Calculated properties

Crystal & Symmetry & Theory & Result \\
\hline
CuAu5 & P4/mmm & r2SCAN meta-GGA & shortest Cu–Au distance 2.67 Å; first-neighbor distance r(Au–Au) 2.91 Å \\
KCO2N3 & P21/c & r2SCAN meta-GGA & shortest C–N distance 1.17 Å; shortest O–N distance 1.24 Å; shortest K–N distance 2.87 Å \\
Sn3CuSr2 & Fmmm & r2SCAN meta-GGA & shortest Cu–Sn distance 2.51 Å; shortest Sr–Sn distance 3.55 Å \\
InNbFe2 & P4/mmm & r2SCAN meta-GGA & shortest Fe–In distance 2.71 Å; shortest Fe–Nb distance 2.71 Å \\
cobalt ultraphosphate & P21/c & r²SCAN+U & shortest P–O distance 1.45 Å; shortest Co–O distance 2.07 Å \\
KAgCeF6 & P-3 & r2SCAN meta-GGA & shortest Ce–F distance 2.21 Å; shortest Ag–F distance 2.40 Å; shortest K–F distance 2.73 Å \\
Mn3Ti & C2/m & r2SCAN meta-GGA & first-neighbor distance r(Mn–Mn) 2.38 Å; shortest Ti–Mn distance 2.76 Å \\
CoRh9Pt2 & P4/mmm & r2SCAN meta-GGA & shortest Co–Rh distance 2.64 Å; first-neighbor distance r(Rh–Rh) 2.64 Å; shortest Rh–Pt distance 2.70 Å \\